Calculated properties

O₁₀Ru₃Sr₄ (space group Cmce), neutral V_Sr, site 8d at 0.3 0 0, Sr-rich by r²SCAN → E_f 5.5 eV
α-Ga₂O₃, Oᵢ by HSE → no-phonon line energy for electron trapping by the defect in charge state +1 3.29 eV, lattice reorganization energy λ (e⁻ capture, initial q = +1) 1.55 eV, mean energy of the phonons coupled to electron capture by a center of charge +1 91 meV, S (Huang–Rhys, lower bound) for e⁻ capture at q = +1 17.0, classical nonradiative multiphonon (NMP) barrier for electron capture in charge state +1 0.48 eV, PL peak position for radiative electron capture by the +1 charge state 1.74 eV